First-principles data

| compound | functional | remark | result |
|---|---|---|---|
| one adsorbed Bi atom on an Ni(111) substrate | RPBE | - | shortest distance to an Ni atom at the transition state of the lowest-barrier hop 2.52 Å; adatom z coordinate at the saddle point of the easiest hop, with the clean surface's topmost atom at z = 0 2.10 Å; Bader charge at the saddle point for the most favorable hop 0.29 e; magnitude of the Hirshfeld atomic spin population N↑ − N↓ of the adatom at the easiest hop's saddle point 0.01 μB |
| Rh/NiAl(110) (single adatom, bare surface) | r²SCAN+rVV10 | - | shortest distance to an Ni atom at the transition state of the lowest-barrier hop 2.29 Å; adatom z coordinate at the saddle point of the easiest hop, with the clean surface's topmost atom at z = 0 1.63 Å; Bader charge at the saddle point for the most favorable hop -0.85 e; magnitude of the Hirshfeld atomic spin population N↑ − N↓ of the adatom at the easiest hop's saddle point 0.80 μB |
| single Ru adatom on Cu(111) with 0.25 ML Ni substituted into the top layer | r²SCAN+rVV10 | the added element's arrangement is assumed | nearest-neighbor Ni distance at the lowest-energy site 2.23 Å; adatom height at the lowest-energy site, relative to the outermost atom of the clean surface 1.77 Å; net Bader charge at the lowest-energy adsorption site 0.09 e; unsigned Hirshfeld spin moment of the adatom in its ground-state adsorption site 2.62 μB |